Computed values

At the HSE06 level, ordered In0.25Ga0.75P (Amm2) (remark: doubtful: it includes the strain energy of another functional's geometry) shows an E_mix (ref. GaP and InP, both P42/mnm) of 22.95 meV per atom.